First-principles data

r²SCAN predicts that RuGe [Pm-3m] has a shear modulus (Hill average) of 79.24 GPa, a Young's modulus (Hill average) of 214.2 GPa, an elastic constant C11 of 446.6 GPa, an elastic constant C12 of 137.1 GPa, an elastic constant C44 of 48.87 GPa and a Poisson's ratio (Hill average) of 0.351. SevenNet-0 (machine-learned potential) gives SiSnGe2O8 [P2/m] a shear modulus (Hill average) of 116.9 GPa and a Young's modulus (Hill average) of 298.1 GPa. LDA predicts that trigonal ordered InCl0.25I0.75 [No. 156] (remark: doubtful) has a shear modulus (Hill average) of 7.38 GPa, a Young's modulus (Hill average) of 19.72 GPa, an elastic constant C11 of 28.52 GPa, an elastic constant C12 of 20.24 GPa, an elastic constant C13 of 11.24 GPa and an elastic constant C33 of 37.57 GPa. MACE-MPA-0 (machine-learned potential) predicts that Cd5Zn5S2Te8 [Cm] has a shear modulus (Hill average) of 15.58 GPa, a Young's modulus (Hill average) of 41.48 GPa, a Poisson's ratio (Hill average) of 0.331, a longitudinal speed of sound in a polycrystal of 3.426 km/s, a transverse speed of sound in a polycrystal of 1.721 km/s and an elastic Debye temperature of 182.6 K.